ZnHfO3 (space group R-3), on the lattice of ZnTiO3 / LDA / theoretical band gap 4.2 eV